Computed values

When CaTaB4 (space group No. 191) is calculated with r²SCAN, the average net Bader charge per Ca atom is 1.21 e, the average net Bader charge per Ta atom is 1.64 e and the average net Bader charge per B atom is -0.71 e.
When Na3FeO4 (space group P2/c) is calculated with r2SCAN+U shifted to the HSE06 gap, the calculated onset energy in excess of the band gap Eg is 0.10 eV, the direct optical absorption onset E_onset at 10 μm⁻¹ is 2.75 eV, the linear absorption coefficient (direct transitions, 589 nm) is 0.00 per μm and the ideal solar cell efficiency for a 0.5 μm thick absorber with direct absorption only is 11.3 %.
We ran r2SCAN+rVV10 on Fr2PoBr2Cl4 (space group No. 139) and found that its heat of formation is -1.55 eV atom⁻¹.
We ran r²SCAN on Ba3Pd2Zn9 (space group No. 71) and found that its ε′(633 nm) is -9.7 and its optical dielectric constant (imaginary part, 633 nm) is 15.